DFT results

Formula; Space group; System; Theory; Remark; Result
rock-salt zirconium nitride; -; -0.8% [001] uniaxial strain; PBE; -; lowest optical phonon at the zone centre (negative if imaginary) 474.7 cm⁻¹
MgZnAl4O8; F-43m; +2.25% biaxial strain in the (001) plane, other dimensions held; PBE; doubtful; hole mass (harmonic mean over directions) 1.034 m_e
SrCaZrTiO6; I-4; +2% [100] uniaxial strain; PBEsol; -; calculated smallest direct gap 2.841 eV
MgHgZnS3; P3m1; -2.4% (0001) biaxial strain; PBE; -; calculated smallest direct gap 0.947 eV
ZnCd3S4; Cm; +3% uniaxial deformation along [001], cell otherwise fixed; Stillinger-Weber (force field); -; "energy relative to the unstrained cell 7.700 meV/atom; uniaxial stress, positive in tension 3.489 GPa"
BiSbSeTe2; -; sheet, +4% biaxial strain in its plane; rVV10; doubtful; electron affinity 5.28 eV
SnGe4Se5; Cm; -1% (001) biaxial strain; LDA; -; "energy relative to the unstrained cell 1.464 meV/atom; mean in-plane stress, positive in tension -1.050 GPa"
SnPtS2Se2; -; two-dimensional structure, in-plane εxx = εyy = +2.4%; rSCAN; doubtful; electron effective mass 0.54 m_e